Computed values

Formula & Theory & Remark & Result \\
\hline
Pt$_{2}$Te$_{3}$(0001) on top of La$_{2}$O$_{2}$S(0001) & r²SCAN+rVV10 & this method failed a lab check: work of separation & work of separation W$_{sep}$ 0.51 J/m2 \\
Al$_{5}$C$_{3}$N(0001) on top of InVO$_{4}$(010) & r²SCAN+rVV10 & - & work of separation W$_{sep}$ 1.14 J/m2; shortest film–substrate distance 1.89 Å; interface dipole potential step ΔV -2.48 eV \\